Simulation summary

| Crystal | System | Method | Remark | Result |
|---|---|---|---|---|
| cluster of 3 Mo atoms on α-cristobalite SiO2(101) with 4.9 surface F per nm² | lowest-energy structure found, unreacted with the surface | rev-vdW-DF2 | the same calculation in r2SCAN+rVV10 missed its lab check; rests on an intact structure that is metastable against reacting with the surface; the program warned about an electronic state; the flat form isn't level | E_b = [n E_adatom/slab − E_cluster/slab − (n − 1) E_slab]/n 2.55 eV; binding energy of one atom to the rest of the adsorbed cluster, relative to an isolated adatom (positive if bound) 3.29 eV; energy per atom above the bulk-metal reference 4.01 eV; E_b/n relative to isolated gas-phase atoms (positive = bound) 2.75 eV |
| Sn4 cluster adsorbed on Si(111) with 1 ML H (H to top Si atom ratio of 1:1) | lowest-energy structure found, unreacted with the surface | rev-vdW-DF2 | the same calculation in r2SCAN+rVV10 missed its lab check; rests on an intact structure that is metastable against reacting with the surface; the flat form isn't level | E_b = [n E_adatom/slab − E_cluster/slab − (n − 1) E_slab]/n 1.64 eV; binding energy of one atom to the rest of the adsorbed cluster, relative to an isolated adatom (positive if bound) 2.54 eV; fragmentation energy into adsorbed clusters of 2 and 2 atoms 3.03 eV |
| Ir5 adsorbed on clean wurtzite ZnO(10-10) | lowest-energy structure found, unreacted with the surface | rev-vdW-DF2 | the same calculation in r2SCAN+rVV10 missed its lab check; a larger cell may hold a lower, longer shape; rests on an intact structure that is metastable against reacting with the surface; the flat form isn't level | E_b = [n E_adatom/slab − E_cluster/slab − (n − 1) E_slab]/n 2.36 eV; binding energy of one atom to the rest of the adsorbed cluster, relative to an isolated adatom (positive if bound) 3.14 eV; energy per atom above the bulk-metal reference 2.48 eV; E_b/n relative to isolated gas-phase atoms (positive = bound) 5.23 eV; fragmentation energy into adsorbed clusters of 3 and 2 atoms 3.61 eV |
| Mo_6 cluster on the clean TiN(100) surface | lowest-energy structure found, unreacted with the surface | r²SCAN+rVV10 | this method missed its lab check | E_b = [n E_adatom/slab − E_cluster/slab − (n − 1) E_slab]/n 2.10 eV; energy per atom above the bulk-metal reference 1.90 eV; E_b/n relative to isolated gas-phase atoms (positive = bound) 4.09 eV; fragmentation energy into adsorbed clusters of 4 and 2 atoms 2.46 eV; fragmentation energy into adsorbed clusters of 3 and 3 atoms 3.84 eV |